First-principles data

DFT (PBE) gives the neutral point defect Si_Ge (site 1 of 5) in SiGe5N8 [#6] (42-atom cell) a calculated widest band gap in the vicinity of the Fermi level of 2.274 eV and a calculated energy gap between occupied and unoccupied states of 2.274 eV. In experiments on SiC (hexagonal, P63mc), the mean surface energy is 3 J/m². PET-OMat-S (machine-learned potential) gives the (100) surface plane of silicon carbide [#40] (4.3 Å film) a surface energy per unit area of 0.5 J/m². DFT (PBEsol) gives Pb2SSe [#166] a mean atomic volume of 27 Å³ per atom. DFT-LDA gives a sheet of CuSnO2 [#99] (1 layer) a cleavage energy of 0.4 J/m². DFT (PBE) gives a (100) film of Pd2Au3 (about 8 Å thick ({211} on the underlying cubic axes), with Pt for the outermost Pd) (remark: doubtful) a density of states within about 0.2 eV of the Fermi energy of 0.711 states/eV per atom. CHGNet 0.3.0 (machine-learned potential) gives In4SbAs3 [P-43m] a maximum zone-centre vibrational frequency of the computational cell of 120.3 cm⁻¹ and an alloy formation enthalpy from the F-43m parent compounds InSb and InAs of 3.077 meV per atom. HSE06@PBE predicts that a sheet of Sb4Se3Te3 (remark: doubtful) has a valence band maximum below the vacuum level of 5.4 eV. Experimentally, PbS (Fm-3m) has a band gap of 0.41 eV (cubic, 298 K). r2SCAN meta-GGA gives galena (PbS) [Fm-3m] a calculated band gap E_g of 0.7 eV. PBE+D3(BJ) gives the neutral point defect V_Te (site 2 of 2) in In4Te2SeS [#156] (32-atom cell) a mean outward displacement of first-shell atoms from the defect site of -0.338 Å and a maximum host-atom displacement Δr_max of 0.355 Å. DFT (PBEsol) gives Ga substituting for Cd (site 1 of 3) in Cd3ZnSe4 [P3m1] (1 in 12) a substitution energy of 0.7 eV. BLYP gives the (11-20) surface plane of ZnMgO2 [#156] (6.6 Å film) a valence band maximum below the vacuum level of 5.7 eV. r2SCAN meta-GGA gives TaNbC2 [R-3m] an a-axis lattice constant of 3.164 Å and a c-axis lattice parameter of 15.51 Å. DFT-LDA gives the (11-20) surface plane of Fe3Ge2 [#187] (3.9 Å film) a net spin moment of 1.3 μB/atom. DFT-LDA gives the (100) surface plane of zirconium titanate [#119] (5.8 Å film) a valence band maximum below the vacuum level of 6.9 eV. PET-OMAD-S (machine-learned potential) gives PtTiSi2 [#31] a G_VRH of 62.84 GPa and a Young's modulus (Voigt–Reuss–Hill average) of 167.6 GPa. r2SCAN meta-GGA gives a (110) film of CoVSi (about 12 Å thick (on the ordered crystal's own axes), with Ga for the outermost Si) a density of states within about 0.2 eV of the Fermi energy of 0.365 states/eV per atom, a spin polarisation of the electronic states near the Fermi level of 7.44 % and a maximum atom-resolved spin moment of 1.734 Bohr magnetons.